{"formula": "cluster of 6 Au atoms on freestanding single-layer MoS2 with one S vacancy per 16 top-layer S sites", "case": "putative global minimum, unreacted with the surface", "xc": "r²SCAN+rVV10", "remark": "this method missed its lab check; each separated part has a vacancy of its own", "cluster binding energy per atom vs. separated adatoms on the surface (positive = bound) [eV]": -0.53, "energy required to detach a single atom from the cluster onto the bare surface as an isolated adatom [eV]": -0.93, "fragmentation energy into adsorbed clusters of 4 and 2 atoms [eV]": -0.16, "fragmentation energy into adsorbed clusters of 3 and 3 atoms [eV]": -0.42}
{"formula": "2-atom Sn cluster on the bare MgO(100) surface", "case": "putative global minimum, unreacted with the surface", "xc": "rev-vdW-DF2", "remark": "the same calculation in r2SCAN+rVV10 missed its lab check", "cluster binding energy per atom vs. separated adatoms on the surface (positive = bound) [eV]": 0.95, "energy required to detach a single atom from the cluster onto the bare surface as an isolated adatom [eV]": 1.90}
{"formula": "a 2-atom Ni cluster on Mo(110)", "case": "lowest form found, unreacted with the surface", "xc": "RPBE", "remark": "the same calculation in r2SCAN+rVV10 missed its lab check", "cluster binding energy per atom vs. separated adatoms on the surface (positive = bound) [eV]": 0.10, "energy required to detach a single atom from the cluster onto the bare surface as an isolated adatom [eV]": 0.19, "formation energy per atom relative to the bulk metal [eV]": -0.06, "E_bind per atom, free-atom reference (positive = stable) [eV]": 4.19}
{"formula": "a 5-atom Cu cluster on β-Si3N4(10-10) with 4.5 NH2 and 4.5 NH per nm²", "case": "lowest form found, unreacted with the surface", "xc": "r²SCAN+rVV10", "remark": "this method missed its lab check; may include a change of the surface itself", "cluster binding energy per atom vs. separated adatoms on the surface (positive = bound) [eV]": 1.30}
{"formula": "6-atom Ag nanocluster on Ru(0001) with O occupying 25% of the hcp hollows in a (2×2) superstructure", "case": "putative global minimum, unreacted with the surface", "xc": "RPBE", "remark": "the same calculation in r2SCAN+rVV10 missed its lab check; a larger cell may hold a lower, longer shape", "cluster binding energy per atom vs. separated adatoms on the surface (positive = bound) [eV]": 0.04, "energy required to detach a single atom from the cluster onto the bare surface as an isolated adatom [eV]": 0.10, "formation energy per atom relative to the bulk metal [eV]": 0.29, "E_bind per atom, free-atom reference (positive = stable) [eV]": 1.73, "fragmentation energy into adsorbed clusters of 4 and 2 atoms [eV]": 0.03, "fragmentation energy into adsorbed clusters of 3 and 3 atoms [eV]": -0.13}
{"formula": "Ag_2/1T-HfS2 (monolayer)", "case": "putative global minimum, unreacted with the surface", "xc": "PBEsol", "remark": "the same calculation in r2SCAN+rVV10 missed its lab check", "cluster binding energy per atom vs. separated adatoms on the surface (positive = bound) [eV]": -0.13, "energy required to detach a single atom from the cluster onto the bare surface as an isolated adatom [eV]": -0.27, "formation energy per atom relative to the bulk metal [eV]": 1.53, "E_bind per atom, free-atom reference (positive = stable) [eV]": 1.56}
{"formula": "Rh_4 on the α-cristobalite SiO2(101) surface, surface F concentration 4.9 nm⁻²", "case": "putative global minimum, unreacted with the surface", "xc": "rev-vdW-DF2", "remark": "the same calculation in r2SCAN+rVV10 missed its lab check; an atom lies within the surface; rests on an intact structure that is metastable against reacting with the surface; a cluster changed between flat and heaped in this method; the flat form isn't level", "cluster binding energy per atom vs. separated adatoms on the surface (positive = bound) [eV]": 2.04, "energy required to detach a single atom from the cluster onto the bare surface as an isolated adatom [eV]": 3.58}
{"formula": "5-atom tantalum nucleus on the clean α-Al2O3(0001) surface", "case": "putative global minimum, unreacted with the surface", "xc": "rev-vdW-DF2", "remark": "the same calculation in r2SCAN+rVV10 missed its lab check", "cluster binding energy per atom vs. separated adatoms on the surface (positive = bound) [eV]": 2.25, "energy required to detach a single atom from the cluster onto the bare surface as an isolated adatom [eV]": 3.08, "formation energy per atom relative to the bulk metal [eV]": 2.26, "E_bind per atom, free-atom reference (positive = stable) [eV]": 6.00, "fragmentation energy into adsorbed clusters of 3 and 2 atoms [eV]": 4.16}